crystal & symmetry & case & method & result \\
\hline
Li2Mg2P3O9N & P213, No. 198 & Cl substitutional on O (Cl_O), on the 12b lattice site at 0.01, 0.89, 0.21 & HSE06 hybrid DFT & (+/−) level relative to the valence band maximum 4.43 eV; (+/−) level's depth below the conduction band minimum 3.02 eV \\
Er5Mg24(110) slab & I-43m, No. 217 & terminated by 2 Mg over ErMg2 & r2SCAN meta-GGA & surface energy per unit area 0.86 J/m2 \\